Calculated properties

compound; space group; functional; remark; total magnetic moment per atom [μB per atom]
cesium praseodymium magnesium telluride CsPrMgTe3; Cmcm; r2SCAN+rVV10; 4f moments left out; 0.00
InAlP2; I-42d; r2SCAN+rVV10; -; 0.00
zinc cobalt scandium sulfide Zn8Co15ScS32; R-3m; r²SCAN; -; 0.00
cesium sodium lutetium telluride CsNaLu2Te4; P6_3/mmc; r2SCAN+rVV10; -; 0.00
cesium gallium chromium nitride Cs3GaCrN4; Pnna; r²SCAN; -; 0.00
intermetallic Zr2RuPd2Bi2; I4/mmm; r²SCAN; the magnetic order is undecided; 0.02
Al3BN4; Pmn2_1; r²SCAN; -; 0.00
CsTa3WSi8N16; P-6m2; r²SCAN; -; 0.00
pyrochlore La2Ti2O7; Fd-3m; r2SCAN+U; -; 0.00
calcium niobium oxide CaNb3O6; P6_322; r²SCAN; -; 0.00
cubic cadmium peroxide; -; HSE06; -; 0.00
scandium telluride ScTe3; P3m1; r2SCAN+D4; -; 0.00
strontium tin nitride SrSnN2; I-42d; r²SCAN; -; 0.00
hafnium platinum carbide Hf3Pt2C2; R-3m; r²SCAN; -; 0.00
lanthanum copper zirconium oxide La7Cu16ZrO32; P1; r2SCAN+U; the magnetic order is undecided; 0.16
Cu12Hg5BeSn6Se18S6; P1; HSEsol; -; 0.00